First-principles data

With rev-vdW-DF2, we obtain for SiHCl on the silicon-terminated (021) surface of C49-phase TiSi<sub>2</sub> (lattice parameters a < c < b) a shortest Si-Si bond length at the adsorbate/surface interface of 2.40 Å, a Si–H bond length in the adsorbate of 1.50 Å and a Si–Cl bond length in the adsorbate of 2.10 Å.

With rev-vdW-DF2, we obtain for SiI on Si-terminated tetragonal MoSi<sub>2</sub>(112) with 7.3 preadsorbed Si atoms/nm² (1.24 nm² surface supercell) (remark: the surface itself rearranges; the layer rearranges into a lower form than its reference; an adsorbed state may be short-lived; the search may have missed a lower arrangement of the layer) a shortest Si-Si bond length at the adsorbate/surface interface of 2.38 Å and a Si–I bond length in the adsorbate of 2.64 Å.

Calculations on SiFI2 adsorbed on Si-terminated NiSi2(111) with rev-vdW-DF2 yield a shortest Si-Si bond length at the adsorbate/surface interface of 2.35 Å, a F–Si bond length in the adsorbate of 1.61 Å and a Si–I bond length in the adsorbate of 2.48 Å.